Calculated properties

GGA-PBEsol predicts that a neutral Se vacancy (site 3 of 3) in La8Ge3Se5 [R-3m] (32-atom cell) has an average DOS within approximately ±0.4 eV of the Fermi level of 0.451 states/eV per atom. vdW-DF-cx predicts that Y at the W position (Y_{W}) in D019 WIr₃ [P6₃/mmc, #194] (Y doping level: 25%) has an average DOS within approximately ±0.4 eV of the Fermi level of 0.470 states/eV per atom.